DFT results

Mg6MnO8 (space group Fm-3m), +1% uniaxial strain along [001]; PET-OMat-S (machine-learned potential); elastic strain energy: 0.622 meV atom⁻¹; axial stress under uniaxial loading (tensile positive): 1.937 GPa
ZrTiPd2Si4 (space group Pm), +1.5% biaxial strain in the (001) plane; PET-OMat-S (machine-learned potential); elastic strain energy: 3.741 meV atom⁻¹; direction-averaged in-plane stress σip (positive for tension): 2.430 GPa
SrGaSiH (space group P3m1), +2.4% equibiaxial strain in (10-10), other strain components zero; rev-vdW-DF2; elastic strain energy: 7.861 meV atom⁻¹; direction-averaged in-plane stress σip (positive for tension): 2.742 GPa
SrPb5Te6 (space group C2/m), +3% equibiaxial strain in (001), other strain components zero; MACE-MPA-0 (machine-learned potential); elastic strain energy: 15.20 meV atom⁻¹; direction-averaged in-plane stress σip (positive for tension): 2.025 GPa
L12 TiPd3, uniaxial strain ε = -2.4% along [111]; MACE-MPA-0 (machine-learned potential); elastic strain energy: 8.109 meV atom⁻¹; axial stress under uniaxial loading (tensile positive): -7.214 GPa
La2NiGa10 (space group I4/mmm), +3% biaxial strain in the (100) plane; PET-OMAD-S (machine-learned potential); elastic strain energy: 5.073 meV atom⁻¹; direction-averaged in-plane stress σip (positive for tension): 1.709 GPa
In2AlSb3 (space group I4/mmm), +3% uniaxial strain along [110], other dimensions held; MACE-MPA-0 (machine-learned potential); elastic strain energy: 7.350 meV atom⁻¹; axial stress under uniaxial loading (tensile positive): 2.710 GPa
TaNbN2 (space group Imm2), -3% equibiaxial strain in (001), other strain components zero; PET-OMAD-S+D3(BJ) (machine-learned potential); elastic strain energy: 55.02 meV atom⁻¹; direction-averaged in-plane stress σip (positive for tension): -30.27 GPa
C16H4Cl4N4 (space group P-1), +1% equibiaxial strain in (010), other strain components zero; PET-OMAD-S+D3(BJ) (machine-learned potential) (remark: doubtful: it relaxed to a cell whose proportions differ from the given one's by over 8%); elastic strain energy: 0.235 meV atom⁻¹; direction-averaged in-plane stress σip (positive for tension): 0.278 GPa
BiAs7S12 (space group Pm), (010)-plane biaxial strain: -0.8%; PET-OMAD-S+D3(BJ) (machine-learned potential); elastic strain energy: 0.462 meV atom⁻¹; direction-averaged in-plane stress σip (positive for tension): -0.508 GPa
Sr2Cu3O5 (space group Immm), -2.25% equibiaxial strain in (001), other strain components zero; PET-MAD-S 1.6 (machine-learned potential); elastic strain energy: 12.45 meV atom⁻¹; direction-averaged in-plane stress σip (positive for tension): -7.686 GPa
HfSnPt2Se8 (space group P2/m), (001)-plane biaxial strain: +1.5%; r2SCAN+rVV10; elastic strain energy: 4.434 meV atom⁻¹; direction-averaged in-plane stress σip (positive for tension): 2.005 GPa
alpha-TiCu4, (001)-plane biaxial strain: +1.5%; PET-OMat-S (machine-learned potential); elastic strain energy: 1.596 meV atom⁻¹; direction-averaged in-plane stress σip (positive for tension): 1.283 GPa
UReB3 (space group P6_3/mmc), (0001)-plane biaxial strain: +3.6%; SevenNet-l3i5 (machine-learned potential); elastic strain energy: 48.88 meV atom⁻¹; direction-averaged in-plane stress σip (positive for tension): 18.64 GPa
IrCo2 (space group P-3m1), (0001)-plane biaxial strain: +1.6%; MACE-MPA-0 (machine-learned potential); elastic strain energy: 10.88 meV atom⁻¹; direction-averaged in-plane stress σip (positive for tension): 8.410 GPa
In4AsPSb2 (space group I-4), +2.25% shear strain between [001] and [110]; SG4; elastic strain energy: 1.456 meV atom⁻¹; shear stress σs: 0.694 GPa